crystal; case; theory; remark; result
Si(100)-(2×1):Cl with one Cl per dimer atom; "etch step (*Ge)(*Si)SiCl2 + Cl(g) → (*Ge)SiCl3 + *Si• (Cl• breaking the Si-Si back bond; once the site has reacted with 1 Cl2; Ge in place of one of the site's Si neighbours), simulation cell of 1.18 nm²"; HSE06-D3(BJ)//r²SCAN+rVV10; "includes the strain of a crowded layer; its k-points omit Γ, so the gap may be too wide"; "calculated electronic gap of the starting thin slab model, counting surface states 1.93 eV; energy of the highest occupied state of the initial slab, referenced to vacuum -6.38 eV; vacuum-aligned LUMO level of the starting slab -4.45 eV"
hydroxylated α-cristobalite SiO2(101) (single silanols, 4.9 OH/nm²); "reaction O-In(NMe2)2* + NH3 → O-In(NH2)(NMe2)* + HNMe2 (co-reactant's ligand exchange; following O-H* + In(NMe2)3 → O-In(NMe2)2* + HNMe2; the grafted In is bonded to one O and one OH of the surface), in-plane supercell area of 1.63 nm²"; r²SCAN+rVV10; "the saddle covers only a later part of the step; the starting surface has a lower form"; calculated band gap of the thin slab at the transition state (surface states included) 3.53 eV